DFT results

With rev-vdW-DF2, we obtain for Ge₂InSbTe₅ (P3m1) a N(E) within ~0.4 eV of EF of 0.322 states/eV per atom.

Calculations on MgCaF₄ (Pmmn) with PBE yield a heat of formation of -3.66 eV/atom.

Calculations on CrNb2CN2 (Immm) with PBEsol yield a heat of formation of -0.78 eV/atom.

With LDA, we obtain for the (112̄0) NbTaCN surface (P3m1) (6.0 Å thin film) a N(E) within ~0.2 eV of EF of 0.554 states/eV per atom.

With r2SCAN, we obtain for the (010) Hg₂CdTe₃ surface (Imm2) (13.8 Å thin film) a CBM depth below vacuum of 4.34 eV.

Calculations on Al₂GaTi₃ (P2/m) with MACE-MPA-0 (machine-learned potential) (remark: without LO-TO splitting) yield a highest Γ-point phonon frequency of 309 cm-1.

With HSE06, we obtain for Ta substituting for W in WMoSe3Te (P3m1) (1 in 4) a calculated maximum gap around the Fermi energy of 0.587 eV and a calculated E_LUMO − E_HOMO of 0.000 eV.

With PBE+D3(BJ), we obtain for a sheet of BiSbSeTe2 (P2/m) (2 layers) a CBM depth below vacuum of 4.46 eV.